First-principles data

We ran HSE06 ΔSCF on r2SCAN+rVV10 geometries on a C atom (in C3H9Si; bonded to 3 H and Si; C-Si 1.90 Å) of reacted SiMe3Cl (split into C3H9Si (on O) and Cl (on Hf)) on clean a-HfO2 slab (at a coverage of 0.84/nm²) (remark: its lab check passed, but had no case like this; one small patch, and a learned potential made the glass; other products may be lower) and found that its C 1s BE (vs. E_vac of the adsorbate-free surface, one-point calibration to experiment) is 289.62 eV.